Calculated properties

| crystal | system | method | remark | result |
|---|---|---|---|---|
| oxygen interstitial defect in a-In-Zn-O, In/Zn = 1/1 | at a site where it rests at charge 0 as a peroxide ion, with O bonded to Zn at 2.08 Å, In at 2.18 Å, and O bonded to Zn at 1.96 Å, In at 2.19 Å, Zn at 2.36 Å | HSE06 hybrid DFT | a learned potential made the glass; not checked against measurements, and a related check on crystals missed; a single hole may be bound too weakly; one site in one model | (-/0) level's depth below the conduction band minimum 0.21 eV; (2-/-) level's depth below the conduction band minimum 1.13 eV; (-/0) level relative to the valence band maximum 1.89 eV; (2-/-) level relative to the valence band maximum 0.97 eV |
| Co(CH2CHCH2)(CO)* on Co(0001) | - | rev-vdW-DF2 | - | minimum Co-Co bond length between adsorbate and surface 2.23 Å; shortest C–Co bond length between adsorbate and surface 1.91 Å; longest cobalt-carbon bond length in the adsorbate 1.96 Å; length of the longest C-C bond within the adsorbed species 1.47 Å; C–O bond length in the adsorbate 1.22 Å |
| c-In2O3 | substitutional nickel on the indium site, most stable geometry for each charge state | DD-r2SCAN | not checked against measurements | (-/0) level relative to the valence band maximum 1.72 eV; pressure coefficient of ε(0/-1) − EV 29 meV/GPa; linear pressure coefficient of E_CBM − ε(0/-1) 6 meV/GPa |
| free-standing ZrO2 slab (parent phase: monoclinic P21/c, orientation: (010), cation layers: 6) | ε∥ = -1.5% (biaxial), no surface passivation | r2SCAN+rVV10 | not checked against measurements | mean bond length in cation plane 1 from each surface, averaged over both sides 2.078 Å; mean bond length in cation plane 2 from each surface, averaged over both sides 2.133 Å; mean bond length in cation plane 3 from each surface, averaged over both sides 2.128 Å |